formula & space group & case & theory & shortest W–O bond length, q = -2 [angstrom] \\
\hline
ordered Hf0.5Zr0.5O2 & P-1, #2 & W_{i}, an ordered alloy & DD-RSH-CAM & 2.09 \\